Simulation summary

Sc2SbSe (R-3m) by r2SCAN meta-GGA => length of lattice vector a 4.003 Å, lattice parameter c 19.76 Å, D_calc 5.281 g/cm3, mean nearest-neighbour distance 2.813 Å